With r2SCAN, we obtain for O vacancy in the vicinity of the a-SiO<sub>2</sub>/a-Al<sub>2</sub>O<sub>3</sub> interface (a-Al<sub>2</sub>O<sub>3</sub> side, 0.6 Å from interface 1, local coordination 1 Al + 1 Si) (remark: one site in one model; a lower structure may be missing; the same calculation in HSE06 missed its lab check) a thermodynamic transition level ε(+2/0) relative to the valence band maximum of amorphous Al<sub>2</sub>O<sub>3</sub> of 1.78 eV. With LAK + defect scattering theory, we obtain for the Si<sub>i</sub> defect in Ni<sub>3</sub>Si [Pm-3m] (one host Ni atom pushed out of its lattice position) (remark: not checked against measurements; less reliable, as a host atom has left its site) a residual resistivity per atomic percent in the dilute limit of 99.5 μΩ cm per at.%. Calculations on a surface Al atom (bonded to 6 Ni and 2 Al, and to F of the adsorbate; 0.2 Å above the adsorbate-free surface's top heavy atom) beside reacted CF3 (split into CF2 (on Ni) and F (on Al)) on pristine NiAl(110) (adsorption density 1.08 nm⁻²) with RPBE ΔSCF on r2SCAN+rVV10 geometries (remark: its lab check passed, but had no case like this; its calibration, in a metal, may not carry over; other products may be lower) yield an Al 2p3/2 core-level binding energy relative to E<sub>F</sub> (calibrated against one experimental peak) of 72.84 eV. With r2SCAN+rVV10, we obtain for a shorted Hf<sub>0.5</sub>Zr<sub>0.5</sub>O<sub>2</sub> FeCAP (Pca21 phase, (001) orientation) with TaN(110) on both sides (8 cation planes thick, ordered alloy, rock-salt TaN strained to fit the film, abrupt single-domain model, polarization counted from cubic fluorite, at the interface that the polarization points toward) (remark: not checked against measurements; the film reconstructed here) an areal density of contacts between hafnium in the film and tantalum in the electrode of 13.9 per nm², a minimum d(Hf–Ta) across the interface (film Hf, electrode Ta) of 2.88 angstrom and an average length of interfacial contacts between Hf atoms of the film and Ta atoms of the electrode of 3.47 angstrom. Calculations on CF<sub>3</sub>_ads on platinum (111) with rev-vdW-DF2 yield a net adsorbate charge (Bader partitioning of the electron density) of -0.20 e, a work-function difference between the surface with and without the adsorbate, one adsorbate per 1.29 nm² of 0.20 eV and an upper end of the adsorbate's harmonic vibrational spectrum of 1013 cm⁻¹. Calculations on *CH<sub>3</sub>CH<sub>2</sub>CHC → *CH<sub>3</sub>CHCHC + *H over Ru(10-11) with optB88-vdW//rev-vdW-DF2 (remark: the same calculation in rev-vdW-DF2 missed its lab check) yield an intrinsic activation energy of the surface step, from the adsorbed reactant of 0.32 eV. With ωB97M-V/SMD//B3LYP-D4 with 12 explicit outer waters, we obtain for aqueous [Co(HPO4)(H2O)5] (octahedral, quartet, ligand bound by 1 phosphoryl O, protonated at phosphoryl O; ligand, in any protonation state: phosphate) a total outer-water charge (IAO) of 0.06 e. With r2SCAN, we obtain for the v<sub>Si</sub> (q = 0) defect in NiSi [Pnma] (element-rich limits at μ<sub>i</sub> = μ<sub>i</sub>(pure element) or where a vacancy formation energy reaches zero, other compounds neglected) (remark: not checked against measurements) an E<sub>f</sub> (Ni-rich) of 0.70 eV and an E<sub>f</sub> (Si-rich) of 1.65 eV.